* hexagonal Ti$_{3}$Sn, Pb$_{Sn}$, 1 in every 6 substituted: GGA-PBEsol substitution energy 0.95 eV
* CoPt2 [I4/mmm]: PET-OMat-S (machine-learned potential) volume 14.2 Å³ per atom
* Zr$_{3}$IrRhAuZn$_{3}$ [P3]: rVV10 density of states within about 0.4 eV of the Fermi level 0.615 states/eV per atom
* Be$_{2}$PN$_{3}$ [Cmc2$_{1}$], As$_{N}$ (next to 3 Be and 1 P), 1 in every 18 substituted: r2SCAN+D3(BJ)-ATM (remark: doubtful: the cell isn't fully relaxed) calculated widest gap near the Fermi level 3.538 eV, calculated gap between filled and empty levels 3.538 eV
* ordered Li$_{2}$S$_{0.5}$Se$_{0.5}$ [P4/mmm], P$_{S}$, 1 in every 4 substituted: RS-DDH calculated widest gap near the Fermi level 1.607 eV, calculated gap between filled and empty levels 1.167 eV, net spin moment of the cell 1 μB, largest spin moment on one atom 0.326 μB
* MgTiIrAl [F-43m], (110) surface, 4.4 Å film: v2-sregTM (remark: doubtful: the gap is so narrow that the bands may be crossed or inverted) calculated smallest direct gap 0.055 eV
* ordered Sn$_{0.5}$Ge$_{0.5}$Se$_{0.125}$Te$_{0.875}$ [P1]: GGA-PBEsol calculated widest gap near the Fermi level 0.286 eV, calculated gap between filled and empty levels 0.286 eV
* ordered Y$_{2}$NBr$_{1.5}$Cl$_{1.5}$ [Cm]: r2SCAN meta-GGA volume 25.0 Å³ per atom
* SnGe$_{2}$ZnO$_{4}$ [Pm]: r2SCAN+rVV10 hole mass (harmonic mean over directions) 0.508 m_e, highest zone-centre vibration of the computed cell 657.1 cm⁻¹, energy of mixing from Sn3ZnO4 and Ge3ZnO4 in the Pm structure -1.804 meV/atom
* DyAlO3 [Pnma], (001) surface, 10.3 Å film: HSE06 hybrid DFT calculated band gap 4.95 eV
* thallium indium fluoride (TlInF$_{3}$) [C2/m]: r2SCAN meta-GGA shortest distance between two atoms 2.109 Å
* La4Ti2Zn2Bi3AsO4 [Fmm2]: HSE06 hybrid DFT calculated band gap 0.00 eV
* CaPdAuGa2, (100) film, about 8 Å thick (on the ordered crystal's own axes), with Ag for the outermost Au: HSE06 hybrid DFT work function 3.81 eV
* copper fluoride (CuF$_{3}$) [C2/m], two-dimensional crystal, 2-layer slab: PBEsol+DMFT largest lasting moment of a d shell in the paramagnet 1.797 μB, largest instantaneous moment of a d shell 1.844 μB
* molybdenum manganese iridium silicide (MoMnIrSi) [F$\bar{4}$3m], (110) surface plane, film thickness 6.3 Å: vdW-DF (remark: doubtful) density of states within about 0.2 eV of the Fermi level 0.815 states/eV per atom, spin polarisation near the Fermi level 15.48 %, largest spin moment on one atom 3.409 μB
* ordered Cd$_{0.5}$Mg$_{0.5}$S$_{0.25}$Te$_{0.75}$ [Cm]: r2SCAN meta-GGA electron effective mass 0.18 electron masses